Simulation summary

compound & symmetry & system & theory & remark & result & experiment \\
\hline
Y$_2$C$_3$N$_6$ & C2/m & Sm substituting for Y (SmY), site fraction 1/6 & RS-DDH & doubtful & calculated widest DOS gap near the Fermi level E$_F$ 2.955 eV & - \\
CdCuAgSiS$_4$ & I$\bar{4}$ & - & HSE06 hybrid DFT & - & calculated widest DOS gap near the Fermi level E$_F$ 2.124 eV; calculated gap between the highest occupied and lowest unoccupied levels 2.124 eV & - \\
ZrS$_2$ & - & Cl substituting for S (ClS) in a sheet, site fraction 1/24 & HSE06 hybrid DFT & - & calculated widest DOS gap near the Fermi level E$_F$ 1.969 eV; calculated gap between the highest occupied and lowest unoccupied levels 0.000 eV & - \\
Ga$_5$InSb$_6$ & R3 & neutral In on the Ga site (InGa) (site 2 of 3), supercell of 24 atoms & HSE06 hybrid DFT & - & calculated widest DOS gap near the Fermi level E$_F$ 0.453 eV; calculated gap between the highest occupied and lowest unoccupied levels 0.453 eV & - \\
LiNbO3-type SnZnO$_3$ & - & Ge substituting for O (GeO), site fraction 1/24 & AK13 & - & calculated widest DOS gap near the Fermi level E$_F$ 1.070 eV; calculated gap between the highest occupied and lowest unoccupied levels 0.801 eV & undoped SnZnO3 (R3c): band gap = 3.4 eV \\
Pb$_6$SSe$_4$Te & P1 & neutral Pb interstitial ($\mathrm{Pb_{i}}$), supercell of 36 atoms & HSE06 hybrid DFT & - & calculated widest DOS gap near the Fermi level E$_F$ 0.377 eV; calculated gap between the highest occupied and lowest unoccupied levels 0.377 eV & - \\
Ga$_4$In$_2$P$_5$As & R3 & S substituting for P (SP) (next to 4 Ga), site fraction 1/10 & HSE06 hybrid DFT & - & calculated widest DOS gap near the Fermi level E$_F$ 1.183 eV; calculated gap between the highest occupied and lowest unoccupied levels 0.000 eV & - \\
ZnCd$_5$SeTe$_5$ & Cm & Sb substituting for Te (SbTe) (site 1 of 5), site fraction 1/15 & HSE06 hybrid DFT & - & calculated widest DOS gap near the Fermi level E$_F$ 1.065 eV; calculated gap between the highest occupied and lowest unoccupied levels 0.000 eV & - \\